First-principles data

isolated neutral K–Cd diatomic system, state: lowest found, energy reference: free atoms | scalar-relativistic CCSD(T) (remark: not checked against measurements) | interaction energy at a separation of 0.3 Å 6362.4 eV | interaction energy at a separation of 0.35 Å 4304.3 eV | interaction energy at a separation of 0.4 Å 3016.2 eV | interaction energy at a separation of 0.45 Å 2186.1 eV | interaction energy at a separation of 0.5 Å 1627.2 eV | interaction energy at a separation of 0.6 Å 956.4 eV
isolated neutral Pd–Bi diatomic system, state: lowest found, energy reference: free atoms | scalar-relativistic CCSD(T) (remark: not checked against measurements) | interaction energy at a separation of 0.8 Å 831.5 eV | interaction energy at a separation of 0.9 Å 514.2 eV | interaction energy at a separation of 1 Å 327.0 eV | interaction energy at a separation of 1.1 Å 212.4 eV